DFT results

Cu₃Al (#59), interstitial Cu, ~⟨10-1⟩ Cu-Cu dumbbell interstitial on the Cu sublattice, b > a by PBEsol + dilute-defect thermodynamics with r²SCAN vibrations (remark: not checked against measurements) -> log₁₀ of the thermal-equilibrium defect concentration per lattice site at 400 °C at exact stoichiometry -21.0, log₁₀ of the thermal-equilibrium defect concentration per lattice site at 400 °C for an 0.2 at.% Al excess -21.1, log₁₀ of the thermal-equilibrium defect concentration per lattice site at 400 °C for an 0.2 at.% Cu excess -20.8
a-InGaZnO₄ (low density, 5.24 g/cc), O atom (bonded to 2 In and 1 Zn at 1.92 to 2.13 Å), no defects, quench #4 by HSE06 on r²SCAN geometries (remark: such values missed their lab check; a learned potential made the glass) -> ¹⁷O C_Q 6.41 MHz
gas-phase reaction SiH3(iPr-amd) → SiH3 + iPr-amd, iPr-amd: N,N'-diisopropylacetamidinato by a collision-limit estimate on CCSD(T)//PBE0-D3(BJ) (remark: not checked against measurements) -> log₁₀ of the upper-bound high-pressure-limit rate coefficient in s⁻¹ at 200 °C -22.2, log₁₀ of the upper-bound high-pressure-limit rate coefficient in s⁻¹ at 300 °C -14.9, log₁₀ of the upper-bound high-pressure-limit rate coefficient in s⁻¹ at 400 °C -9.8
amorphous In-Ga-Zn oxide (In:Ga:Zn = 3:1:1), random atom, defect-free by r²SCAN ΔSCF (remark: not checked against measurements; a learned potential made the glass) -> 1σ of the Zn 2p CLS (N = 8 sites) 0.14 eV